DFT results

Compound, System, Method, Remark, Stable charge state in the p-type limit (EF at the top of the 4H-SiC valence band) [e], Stable charge q for a Fermi energy at the 4H-SiC conduction-band edge [e]
C on Si's site near the interface of nitrided SiO2 on the polar faces of 4H-SiC, "3.9 Å into the 4H-SiC from interface 2, the C face, (000-1), of 4H-SiC against nitrided SiO2, at a site bonded to 4 C", HISS, one site in one model; shallow levels aren't counted, 1, 0.00